With r²SCAN+rVV10, we obtain for orthorhombic NbMoN2 in Pmm2 a density of states N(E) averaged over approximately EF ± 0.2 eV of 0.379 states/eV per atom.
Calculations on fcc Fe in Fm-3m with BLYP (remark: not the ground state; doubtful: the cell isn't fully relaxed) yield a density of states N(E) averaged over approximately EF ± 0.2 eV of 1.394 states/eV per atom, an average vF of 2.707 10⁵ m/s, a spin polarization around the Fermi energy of -39.97 % and a maximum spin magnetic moment on a single atom of 2.496 μ_B. When it is measured, the ordered moment is 0.7 μB (γ (fcc), for Fe, approximate, metastable γ-Fe at low temperature).
Calculations on Mn3Co3Sn2 in Amm2 with DFT-LDA yield a density of states N(E) averaged over approximately EF ± 0.2 eV of 1.363 states/eV per atom, a spin polarization around the Fermi energy of -25.84 % and a maximum spin magnetic moment on a single atom of 2.166 μ_B.
With GGA-PBEsol, we obtain for hexagonal NbSiC2 in P63mc a density of states N(E) averaged over approximately EF ± 0.2 eV of 0.399 states/eV per atom.
Calculations on alabandite (manganese monosulfide) with GGA-PBE (remark: not the ground state) yield a density of states N(E) averaged over approximately EF ± 0.2 eV of 0.523 states/eV per atom, an average vF of 5.484 10⁵ m/s, a spin polarization around the Fermi energy of -5.21 %, a polycrystalline shear modulus in the Voigt-Reuss-Hill approximation of 39.83 GPa, an aggregate Young's modulus Y (VRH) of 95.40 GPa and a c11 of 108.6 GPa. Experimentally, MnS (Fm-3m) has a C11 of 143 GPa (NaCl structure).
With GGA-PBE, we obtain for tetragonal MnFe4Co2Ni3 in P4mm (on the lattice of MnFe4Pd2Ni3) a density of states N(E) averaged over approximately EF ± 0.2 eV of 0.931 states/eV per atom, a spin polarization around the Fermi energy of -58.28 % and a maximum spin magnetic moment on a single atom of 3.394 μ_B.
Calculations on IrNiGeSi in Pm (-2.25% biaxial strain in the (001) plane) with rev-vdW-DF2 yield a density of states N(E) averaged over approximately EF ± 0.2 eV of 0.350 states/eV per atom, an energy difference ΔE with respect to the unstrained lattice of 12.80 meV per atom and a ⟨σ∥⟩ (tension positive) of -6.545 GPa.
Calculations on tetragonal SnCuO2 in P4mm with PBE+D3(BJ) yield a density of states N(E) averaged over approximately EF ± 0.2 eV of 0.439 states/eV per atom, an average vF of 3.261 10⁵ m/s, a polycrystalline shear modulus in the Voigt-Reuss-Hill approximation of 16.30 GPa, an aggregate Young's modulus Y (VRH) of 42.81 GPa, a c11 of 142.9 GPa and a c12 of 86.91 GPa.
Calculations on HfZrN2 in P4/mmm with vdW-DF-C09 yield a density of states N(E) averaged over approximately EF ± 0.2 eV of 0.293 states/eV per atom and an average vF of 10.71 10⁵ m/s.
Calculations on Fe3NiB2 in Fmm2 (-1% uniaxial strain along [001]) with GGA-PBEsol yield a density of states N(E) averaged over approximately EF ± 0.2 eV of 0.750 states/eV per atom, a spin polarization around the Fermi energy of -19.64 %, a maximum spin magnetic moment on a single atom of 1.981 μ_B, an energy difference ΔE with respect to the unstrained lattice of 0.916 meV per atom and an axial stress under uniaxial loading (tensile positive) of -3.338 GPa.
With vdW-DF, we obtain for orthorhombic TiWO5 in Amm2 (-3% biaxial strain in the (100) plane) a density of states N(E) averaged over approximately EF ± 0.2 eV of 0.099 states/eV per atom.
Calculations on monoclinic Cu2Ni3Sn2 in Cm with GGA-PBEsol yield a density of states N(E) averaged over approximately EF ± 0.2 eV of 0.629 states/eV per atom.